Simulation summary

According to diffusion Monte Carlo on cohesion (with LDA's fixed nodes, against r2SCAN), Ca2Si (Fm-3m) has a DMC correction to E_coh of -0.21 eV/atom.
At the diffusion Monte Carlo on cohesion (with LDA's fixed nodes, against r2SCAN) level, aluminum antimonate (P-421m, #113) shows a DMC correction to E_coh of 0.12 eV/atom.
At the diffusion Monte Carlo on cohesion (with LDA's fixed nodes, against r2SCAN+rVV10) level, anti-K2NiF4-type Ca4OSb2 shows a DMC correction to E_coh of -0.34 eV/atom.
At the diffusion Monte Carlo on cohesion (with LDA's fixed nodes, against r2SCAN) level, barium triselenide (P-421m, #113) shows a DMC correction to E_coh of -0.05 eV/atom.
According to diffusion Monte Carlo on cohesion (with LDA's fixed nodes, against r2SCAN+rVV10), K3P11 (Pbcn, #60) has a DMC correction to E_coh of -0.18 eV/atom.
According to diffusion Monte Carlo on cohesion (with LDA's fixed nodes, against r2SCAN), AsLi4N3 (Ibca, #73) has a DMC correction to E_coh of 0.09 eV/atom.
According to diffusion Monte Carlo on cohesion (with LDA's fixed nodes, against r2SCAN), Li4SbN3 (Ibca) has a DMC correction to E_coh of 0.09 eV/atom.
At the diffusion Monte Carlo on cohesion (with LDA's fixed nodes, against r2SCAN) level, magnesium fluoride (Pn-3m, #224) shows a DMC correction to E_coh of -0.03 eV/atom.
According to diffusion Monte Carlo on cohesion (with LDA's fixed nodes, against r2SCAN), AlC2LiO6 (R-3, #148) has a DMC correction to E_coh of -0.04 eV/atom.
According to diffusion Monte Carlo on cohesion (with LDA's fixed nodes, against r2SCAN), Sc2Te3 (R-3c) has a DMC correction to E_coh of -0.06 eV/atom.
At the diffusion Monte Carlo on cohesion (with LDA's fixed nodes, against r2SCAN) level, Ba6MgF14 (R-3) shows a DMC correction to E_coh of -0.06 eV/atom.
According to diffusion Monte Carlo on cohesion (with LDA's fixed nodes, against r2SCAN), CCs4I3N (Cm, #8) has a DMC correction to E_coh of 0.14 eV/atom.
At the diffusion Monte Carlo on cohesion (with LDA's fixed nodes, against r2SCAN) level, potassium metasilicate (Cmcm, #63) shows a DMC correction to E_coh of -0.01 eV/atom.
At the diffusion Monte Carlo on cohesion (with LDA's fixed nodes, against r2SCAN+rVV10) level, I6Na2Te (P-31c, #163) shows a DMC correction to E_coh of -0.11 eV/atom.
At the diffusion Monte Carlo on cohesion (with LDA's fixed nodes, against r2SCAN) level, Al(AsF6)F2 (C2/m) shows a DMC correction to E_coh of 0.04 eV/atom.
At the diffusion Monte Carlo on cohesion (with LDA's fixed nodes, against r2SCAN) level, α-quartz SiO2 (P3221) shows a DMC correction to E_coh of 0.04 eV/atom.
According to diffusion Monte Carlo on cohesion (with LDA's fixed nodes, against r2SCAN), beryllium selenate (I-4, #82) has a DMC correction to E_coh of -0.07 eV/atom.
According to diffusion Monte Carlo on cohesion (with LDA's fixed nodes, against r2SCAN), Al2Be3C3 (R3m, #160) has a DMC correction to E_coh of -0.17 eV/atom.
According to diffusion Monte Carlo on cohesion (with LDA's fixed nodes, against r2SCAN), Be6C2MgN2 (R-3m, #166) has a DMC correction to E_coh of -0.25 eV/atom.
According to diffusion Monte Carlo on cohesion (with LDA's fixed nodes, against r2SCAN), O6Se2Si (P63mc, #186) has a DMC correction to E_coh of -0.18 eV/atom.
At the diffusion Monte Carlo on cohesion (with LDA's fixed nodes, against r2SCAN) level, strontium iodide (Pbca, #61) shows a DMC correction to E_coh of 0.10 eV/atom.
According to diffusion Monte Carlo on cohesion (with LDA's fixed nodes, against r2SCAN), O4SeTe (Ima2, #46) has a DMC correction to E_coh of -0.15 eV/atom.
According to diffusion Monte Carlo on cohesion (with LDA's fixed nodes, against r2SCAN), AsCsK2 (Fm-3m, #225) has a DMC correction to E_coh of 0.08 eV/atom.
At the diffusion Monte Carlo on cohesion (with LDA's fixed nodes, against r2SCAN) level, BABF (P-62c, #190) shows a DMC correction to E_coh of 0.00 eV/atom.
According to diffusion Monte Carlo on cohesion (with LDA's fixed nodes, against r2SCAN+rVV10), β-selenium(IV) oxide has a DMC correction to E_coh of -0.29 eV/atom.
According to diffusion Monte Carlo on cohesion (with LDA's fixed nodes, against r2SCAN), BeLiP (P4/nmm, #129) has a DMC correction to E_coh of -0.19 eV/atom.
According to diffusion Monte Carlo on cohesion (with LDA's fixed nodes, against r2SCAN), Ba2Sb2O7 (Imma) has a DMC correction to E_coh of 0.05 eV/atom.
At the diffusion Monte Carlo on cohesion (with LDA's fixed nodes, against r2SCAN) level, RbSbO3 (R-3) shows a DMC correction to E_coh of 0.12 eV/atom.
At the diffusion Monte Carlo on cohesion (with LDA's fixed nodes, against r2SCAN) level, o-phosphorus(V) oxide shows a DMC correction to E_coh of 0.00 eV/atom.
At the diffusion Monte Carlo on cohesion (with LDA's fixed nodes, against r2SCAN) level, wurtzite beryllia shows a DMC correction to E_coh of -0.19 eV/atom.
At the diffusion Monte Carlo on cohesion (with LDA's fixed nodes, against r2SCAN) level, I4P2S (Fdd2, #43) shows a DMC correction to E_coh of -0.01 eV/atom.
According to diffusion Monte Carlo on cohesion (with LDA's fixed nodes, against r2SCAN), antimony(III) fluoride (Ama2, #40) has a DMC correction to E_coh of -0.02 eV/atom.